Compound, Space group, Functional, Result
alpha-KLuO₈W₂, -, r²SCAN, principal EFG component Vzz at the K site 0.61 ×10²¹ V/m²; EFG asymmetry (K) 0.19; K quadrupolar coupling constant CQ (absolute value) 0.892 MHz; highest K NQR frequency 0.449 MHz; principal EFG component Vzz at the Lu site 17.3 ×10²¹ V/m²; EFG asymmetry (Lu) 0.03
KRuAsO6, P312, r²SCAN, principal EFG component Vzz at the K site -0.35 ×10²¹ V/m²; EFG asymmetry (K) 0.00; K quadrupolar coupling constant CQ (absolute value) 0.514 MHz; highest K NQR frequency 0.257 MHz; principal EFG component Vzz at the Ru site -39.0 ×10²¹ V/m²; EFG asymmetry (Ru) 0.00
orthorhombic Mg₂Zn, "Pnma, no. 62", r²SCAN, principal EFG component Vzz at the Zn site 2.74 ×10²¹ V/m²; EFG asymmetry (Zn) 0.57; Zn quadrupolar coupling constant CQ (absolute value) 8.08 MHz; highest Zn NQR frequency 2.30 MHz
Pa3As4, I-43d, r²SCAN, principal EFG component Vzz at the As site -1.65 ×10²¹ V/m²; EFG asymmetry (As) 0.00; As quadrupolar coupling constant CQ (absolute value) 12.4 MHz; highest As NQR frequency 6.19 MHz
orthorhombic O₂S, "Aea2, no. 41", r²SCAN+rVV10, principal EFG component Vzz at the S site -16.7 ×10²¹ V/m²; EFG asymmetry (S) 0.67; S quadrupolar coupling constant CQ (absolute value) 28.0 MHz; highest S NQR frequency 15.0 MHz; principal EFG component Vzz at the O site -11.0 ×10²¹ V/m²; EFG asymmetry (O) 0.10
tetragonal GaSr₂Zn₇, "P-4m2, no. 115", r²SCAN, principal EFG component Vzz at the Sr site 1.66 ×10²¹ V/m²; EFG asymmetry (Sr) 0.40; Sr quadrupolar coupling constant CQ (absolute value) 12.3 MHz; highest Sr NQR frequency 2.02 MHz; principal EFG component Vzz at the Ga site -3.59 ×10²¹ V/m²; EFG asymmetry (Ga) 0.00
RbAgSO4, P31c, r²SCAN, principal EFG component Vzz at the S site -0.49 ×10²¹ V/m²; EFG asymmetry (S) 0.00; S quadrupolar coupling constant CQ (absolute value) 0.825 MHz; highest S NQR frequency 0.412 MHz
tetragonal FLa₂NTe, "I-4m2, no. 119", r²SCAN, principal EFG component Vzz at the La site -15.0 ×10²¹ V/m²; EFG asymmetry (La) 0.08; La quadrupolar coupling constant CQ (absolute value) 74.6 MHz; highest La NQR frequency 16.0 MHz; principal EFG component Vzz at the N site 0.25 ×10²¹ V/m²; EFG asymmetry (N) 0.00
orthorhombic GaIrRhSc, "Pmmm, no. 47", r²SCAN, principal EFG component Vzz at the Sc site 1.44 ×10²¹ V/m²; EFG asymmetry (Sc) 0.06; Sc quadrupolar coupling constant CQ (absolute value) 7.65 MHz; highest Sc NQR frequency 1.64 MHz; principal EFG component Vzz at the Rh site -6.47 ×10²¹ V/m²; EFG asymmetry (Rh) 0.54
Ba2Sr5Bi3O2, I4/mmm, r²SCAN+rVV10, principal EFG component Vzz at the Ba site 5.97 ×10²¹ V/m²; EFG asymmetry (Ba) 0.00; Ba quadrupolar coupling constant CQ (absolute value) 34.0 MHz; highest Ba NQR frequency 17.0 MHz; principal EFG component Vzz at the O site 0.64 ×10²¹ V/m²; EFG asymmetry (O) 0.00
orthorhombic RuZn₅, "Immm, no. 71", r²SCAN, principal EFG component Vzz at the Ru site -2.47 ×10²¹ V/m²; EFG asymmetry (Ru) 0.55; Ru quadrupolar coupling constant CQ (absolute value) 27.5 MHz; highest Ru NQR frequency 7.83 MHz
trigonal Br₆HgKNb, "P-31c, no. 163", r²SCAN+rVV10, principal EFG component Vzz at the K site 0.84 ×10²¹ V/m²; EFG asymmetry (K) 0.00; K quadrupolar coupling constant CQ (absolute value) 1.22 MHz; highest K NQR frequency 0.612 MHz; principal EFG component Vzz at the Nb site 1.51 ×10²¹ V/m²; EFG asymmetry (Nb) 0.00
monoclinic O₆PdPr₂Zn, "P2₁/c, no. 14", r²SCAN, principal EFG component Vzz at the Zn site -0.97 ×10²¹ V/m²; EFG asymmetry (Zn) 0.61; Zn quadrupolar coupling constant CQ (absolute value) 2.86 MHz; highest Zn NQR frequency 0.808 MHz
tetragonal Al₄Ni₁₅Si, "P4/mmm, no. 123", r²SCAN, principal EFG component Vzz at the Si site -0.02 ×10²¹ V/m²
2H-CoO₃Sr, -, r²SCAN+U, principal EFG component Vzz at the Sr site 6.81 ×10²¹ V/m²; EFG asymmetry (Sr) 0.16; Sr quadrupolar coupling constant CQ (absolute value) 50.2 MHz; highest Sr NQR frequency 8.35 MHz; principal EFG component Vzz at the Co site -13.0 ×10²¹ V/m²; EFG asymmetry (Co) 0.83
monoclinic Fr₂Se₃Zn₂, "C2/m, no. 12", r²SCAN+rVV10, principal EFG component Vzz at the Fr site -23.1 ×10²¹ V/m²; EFG asymmetry (Fr) 0.52; principal EFG component Vzz at the Zn site 1.38 ×10²¹ V/m²; EFG asymmetry (Zn) 0.68; Zn quadrupolar coupling constant CQ (absolute value) 4.06 MHz; highest Zn NQR frequency 1.13 MHz
monoclinic Cl₆Ge₂KTl, "C2/c, no. 15", r²SCAN+rVV10, principal EFG component Vzz at the Ge site -10.2 ×10²¹ V/m²; EFG asymmetry (Ge) 0.34; Ge quadrupolar coupling constant CQ (absolute value) 48.4 MHz; highest Ge NQR frequency 7.99 MHz
tetragonal Au₄LaPd₈, "I4/mmm, no. 139", r²SCAN, principal EFG component Vzz at the La site -0.41 ×10²¹ V/m²; EFG asymmetry (La) 0.00; La quadrupolar coupling constant CQ (absolute value) 2.03 MHz; highest La NQR frequency 0.435 MHz
monoclinic C₁₆H₁₉NO₂, "C2, no. 5", r²SCAN+rVV10, principal EFG component Vzz at the N site 3.23 ×10²¹ V/m²; EFG asymmetry (N) 0.56; N quadrupolar coupling constant CQ (absolute value) 1.60 MHz; highest N NQR frequency 1.42 MHz
triclinic Ca₂Ge(PO₄)₂·2H₂O, "P-1, no. 2", r²SCAN, principal EFG component Vzz at the Ca site -1.25 ×10²¹ V/m²; EFG asymmetry (Ca) 0.57; Ca quadrupolar coupling constant CQ (absolute value) 1.23 MHz; highest Ca NQR frequency 0.255 MHz; principal EFG component Vzz at the Ge site -3.98 ×10²¹ V/m²; EFG asymmetry (Ge) 0.68
Ni7GeSb2, I4/mmm, r²SCAN, principal EFG component Vzz at the Ge site -2.02 ×10²¹ V/m²; EFG asymmetry (Ge) 0.00; Ge quadrupolar coupling constant CQ (absolute value) 9.55 MHz; highest Ge NQR frequency 1.59 MHz; principal EFG component Vzz at the Sb site -10.7 ×10²¹ V/m²; EFG asymmetry (Sb) 0.00
NbCrGaC, P-6m2, r²SCAN, principal EFG component Vzz at the Nb site 4.85 ×10²¹ V/m²; EFG asymmetry (Nb) 0.00; Nb quadrupolar coupling constant CQ (absolute value) 37.5 MHz; highest Nb NQR frequency 6.25 MHz; principal EFG component Vzz at the Cr site 1.07 ×10²¹ V/m²; EFG asymmetry (Cr) 0.00
cubic F₆Fr₂RbYb, "Fm-3m, no. 225", r²SCAN, principal EFG component Vzz at the F site 0.65 ×10²¹ V/m²; EFG asymmetry (F) 0.28
monoclinic AlAuCaIn, "C2/m, no. 12", r²SCAN, principal EFG component Vzz at the Ca site 2.27 ×10²¹ V/m²; EFG asymmetry (Ca) 0.83; Ca quadrupolar coupling constant CQ (absolute value) 2.23 MHz; highest Ca NQR frequency 0.444 MHz; principal EFG component Vzz at the In site -6.20 ×10²¹ V/m²; EFG asymmetry (In) 0.76